Q: What does DFT (r2SCAN) give for glassy Co0.62B0.26Si0.12 (remark: a learned potential made the glass)?
A: The harmonic lattice specific heat CV at 500 K is 0.541 J/g·K and the harmonic lattice specific heat CV at 600 K is 0.553 J/g·K.